Q: What does PBEsol on r²SCAN+rVV10 geometries give for GdScO3 in its perovskite form (P21/c film in (111) orientation, strained -2% along both in-plane directions, a ≤ b ≤ c in the pseudocubic basis) (remark: not checked against measurements)?
A: The mean Born effective charge of O along a is -2.50 e, the mean Born effective charge of O along b is -2.71 e and the mean Born effective charge of O along c is -2.71 e.

Task: estimate the PBEsol on r²SCAN+rVV10 geometries result for a perovskite BaTiO3 supercell of 8 formula units with 1 Ti replaced by Mg and another 1 by W (most favorable arrangement found, cell and ions relaxed, space group Cm (No. 8), referred to pseudo-cubic axes a ≤ b ≤ c) (remark: not checked against measurements).
Answer: mean Born effective charge of O along a -2.93 e, mean Born effective charge of O along b -2.93 e and mean Born effective charge of O along c -2.82 e

Task: estimate the PBEsol on r²SCAN+rVV10 geometries result for a perovskite BaZrO3 supercell of 8 formula units with 1 Zr replaced by Zn and another 2 by Nb (most stable configuration found, fully relaxed, P4/m symmetry, pseudocubic a ≤ b ≤ c) (remark: not checked against measurements; its symmetry isn't settled).
Answer: mean Born effective charge of O along a -2.95 e, mean Born effective charge of O along b -2.93 e and mean Born effective charge of O along c -2.93 e

Q: What does PBEsol on r²SCAN+rVV10 geometries give for a perovskite BaZrO3 supercell of 8 formula units with 1 Zr replaced by Sc and another 1 by Nb (most stable configuration found, fully relaxed, C2/m symmetry, pseudocubic a ≤ b ≤ c) (remark: not checked against measurements; its symmetry isn't settled)?
A: The mean Born effective charge of O along a is -2.96 e, the mean Born effective charge of O along b is -2.96 e and the mean Born effective charge of O along c is -2.94 e.